Calculated properties

the reaction Nb(N(CH3)2)2* + H* → Nb(N(CH3)2)* + HN(CH3)2* on Si-terminated NbSi2(10-12) was studied in rev-vdW-DF2, where its Nb-N distance in the transition state (breaking bond) equals 3.66 Å, its N-H distance in the transition state (forming bond) equals 1.57 Å, its magnitude of the transition state's imaginary frequency (rigid slab) equals 893 cm-1, its net Bader charge on the adsorbate in the transition state equals -0.13 e and its zero-point correction to the forward barrier equals -0.12 eV.